DFT results

MS-PBEl gives ZrTiO₄ [C2] (biaxial ε∥ = -1.5%, (001) plane) (remark: doubtful) an E(ε) − E(0) of 3.452 meV/atom and a half-trace of the in-plane stress tensor (compression negative) of -3.393 GPa.
DFT-HSE06 predicts that BaRu₂S₄O₂ [C2] (remark: doubtful) has a calculated min. direct gap of 0.542 eV.
r2SCAN+SOC gives Ti2AlC MAX phase [P63/mmc] a mean atomic volume of 13.9 Å^3/atom.
PET-OMAD-S (machine-learned potential) gives MgScNO [P4/mmm] (at 7.5 GPa) a lowest q = 0 optical phonon frequency ν_opt (minus sign if imaginary) of 259.3 1/cm, an average lattice thermal conductivity at 300 K of 32.56 W m⁻¹ K⁻¹, a lattice thermal conductivity perpendicular to the c axis at 300 K of 33.89 W m⁻¹ K⁻¹, a κL along the c axis at 300 K of 29.92 W m⁻¹ K⁻¹ and a directionally averaged lattice thermal conductivity at 300 K without isotope scattering of 34.05 W m⁻¹ K⁻¹.
PET-OMat-S (machine-learned potential) gives Rb₂LiIrBr₆ [P3̄m1] a formation energy per atom of -1.28 eV atom⁻¹.
DD-r2SCANH predicts that cotunnite (PbCl₂) (P = 2 GPa) has a calculated band gap of 5.40 eV. Measurements on PbCl2 (orthorhombic, Pnma) at ambient pressure find a band gap of 4.88 eV (298 K).
PET-MAD-S 1.6+D3(BJ) (machine-learned potential) predicts that Cs2PbH4 [I4/mmm] has a c44 of 8.93 GPa, a ν_VRH of 0.186, a polycrystalline P-wave velocity of 2.635 km s⁻¹, a transverse elastic wave velocity in the polycrystal of 1.637 km s⁻¹ and a Debye temperature (elastic) of 189.6 K.
r2SCANh predicts that SrH2PbO2BrCl [Cm] (+3% uniaxial strain along [100], other dimensions held) has a calculated min. direct gap of 4.381 eV.